Computed values

Crystal  Space group  Method  Average distance between Pb and its 4 nearest neighbours [angstrom]
Pb3Cu2GeAs6  P1  r2SCAN  2.745
Pb3Sn2Si3  Amm2  r2SCAN  2.785